{"compound": "BaAgAu10 intermetallic", "space_group": "Pmmm, no. 47", "method": "r²SCAN", "⟨V_Bader⟩(Ba) [Å³]": 24.7, "⟨V_Bader⟩(Ag) [Å³]": 21.5, "⟨V_Bader⟩(Au) [Å³]": 20.6}
{"compound": "TiW intermetallic", "space_group": "P21/m, no. 11", "method": "r²SCAN", "plasma frequency ω_p [eV]": 4.02, "v_F,rms [×10⁵ m/s]": 2.69, "ρλ [×10⁻¹⁶ Ω m²]": 9.21, "ħω_p,min [eV]": 3.48, "plasma frequency along the direction where it is highest [eV]": 4.87, "product of resistivity and electron mean free path along the most favourable axis [×10⁻¹⁶ Ω m²]": 6.40}
{"compound": "CaRu2Al10 intermetallic", "space_group": "Cmcm, no. 63", "method": "r²SCAN", "remark": "metallic, and in good metals electrons carry most of the heat", "bulk/shear modulus ratio": 1.59, "longitudinal speed of sound [km s⁻¹]": 7.24, "v_t [km s⁻¹]": 4.23, "v_m [km s⁻¹]": 4.69, "θ_Debye [K]": 552, "theoretical minimum κ_L [W/(m·K)]": 1.4}
{"compound": "Y2Pt3Zn intermetallic", "space_group": "Fmmm, no. 69", "method": "r²SCAN", "enthalpy of formation [eV per atom]": -1.04}